Computed values

Mg2Pt5Au in Pbam, neutral Mg-on-Pt antisite (site 2 of 3), 32-atom cell by PBEsol -> electronic density of states near the Fermi level (within about 0.4 eV) 0.666 states/eV per atom
CaRhGe3 in I4mm, no. 107 by r2SCAN -> electronic density of states near the Fermi level (within about 0.4 eV) 0.355 states/eV per atom
AlS in Fm-3m, no. 225 by vdW-DF-cx -> electronic density of states near the Fermi level (within about 0.4 eV) 0.381 states/eV per atom
Ti4Zr2C5 in C2/m by r2SCAN+D3(BJ) -> electronic density of states near the Fermi level (within about 0.4 eV) 0.458 states/eV per atom
Ta4Nb2Al7 in R3m, no. 160 by PBEsol -> electronic density of states near the Fermi level (within about 0.4 eV) 0.592 states/eV per atom, energy of mixing ΔE_mix (reference states: Ta6Al7 and Nb6Al7, both in space group R-3m) 1.870 meV atom⁻¹
Sr3In2Sn2 in Immm, no. 71, substitutional Al impurity at the Sn site (Al_Sn), 1 in 10 by r2SCAN+SOC -> electronic density of states near the Fermi level (within about 0.4 eV) 0.319 states/eV per atom
Ba2Sr3Ga5Sn in P-6m2, no. 187, neutral missing Ga atom (v_Ga) (3-fold site), 33-atom cell by HISS -> electronic density of states near the Fermi level (within about 0.4 eV) 0.192 states/eV per atom
VMo2CrN4 in P-6m2, no. 187 by r2SCAN -> electronic density of states near the Fermi level (within about 0.4 eV) 0.471 states/eV per atom
NbSi4C5 in P3m1, no. 156 by MS1 -> electronic density of states near the Fermi level (within about 0.4 eV) 0.216 states/eV per atom
Cu2Pd5 in C2/m, no. 12 by r2SCAN -> electronic density of states near the Fermi level (within about 0.4 eV) 1.135 states/eV per atom
ordered MnAl2.5Ga0.5 in Cmmm, no. 65 by r2SCAN -> electronic density of states near the Fermi level (within about 0.4 eV) 0.309 states/eV per atom, degree of spin polarisation around EF 30.63 %, GH 78.28 GPa, VRH Young's modulus 189.2 GPa, maximum local spin moment 2.375 μ_B, energy of mixing ΔE_mix (reference states: MnAl3 and MnGa3, both in space group I4/mmm) 0.117 meV atom⁻¹
FeCoPt5Ni3 in Cm, no. 8 by PBEsol -> electronic density of states near the Fermi level (within about 0.4 eV) 1.188 states/eV per atom, degree of spin polarisation around EF -36.88 %, maximum local spin moment 3.001 μ_B, energy of mixing ΔE_mix (reference states: Co2Pt5Ni3 and Fe2Pt5Ni3, both in space group C2/m) 1.150 meV atom⁻¹
Hf2ZrRh in P4/mmm by vdW-DF-cx -> electronic density of states near the Fermi level (within about 0.4 eV) 0.996 states/eV per atom
Ni5GeAs in P4/mmm, no. 123, neutral As interstitial (As_i), 28-atom cell by AM05 -> electronic density of states near the Fermi level (within about 0.4 eV) 0.640 states/eV per atom
Zr3Hf3GeSi2 in P-62m, no. 189 by r2SCAN -> electronic density of states near the Fermi level (within about 0.4 eV) 0.556 states/eV per atom
G-phase MnAl12, substitutional Zn impurity at the Al site (Zn_Al), 1 in 24 by optPBE-vdW -> electronic density of states near the Fermi level (within about 0.4 eV) 0.318 states/eV per atom